Simulation summary

Q: What does r2SCAN+rVV10 give for rhombohedral Cu4Sn7S16 (copper tin sulfide) [R-3m]?
A: The shear modulus μ is 24 GPa and the E-modulus is 62 GPa.

Q: What does GGA-PBEsol give for a (101)-oriented surface of orthorhombic intermetallic CaRhBi [Pnma]?
A: The work function φ is 3.23 eV.

Q: What does r²SCAN give for cubic Ca4SiP4 [P-43n]?
A: The heat of formation is -1.23 eV per atom.

Q: What does r²SCAN give for a (110)-oriented surface of triclinic Hf3SnO8 (hafnium tin oxide) [P1] (on: cation) (remark: with the NH3 split)?
A: The NH3 adsorption energy at a metal or metalloid cation site is -1.77 eV.

Task: estimate the r²SCAN result for triclinic Sc2Si2O7 [P-1].
Answer: K0 175 GPa

Q: What does r²SCAN give for Rb2SiAs2 [Ibam]?
A: The mean atomic volume is 32.5 A^3/atom.

Task: estimate the HSE result for triclinic ZrGe4O10 [P-1].
Answer: mean atomic volume 9.9 A^3/atom

Task: estimate the r²SCAN result for orthorhombic TiIr3O8 (titanium iridium oxide) [Immm].
Answer: volumetric mass density 9.81 g cm⁻³, signed distance to the hull of all other phases (positive above) 42 meV/atom, cohesive energy 5.57 eV per atom and DOS at the Fermi level 0.36 per eV per atom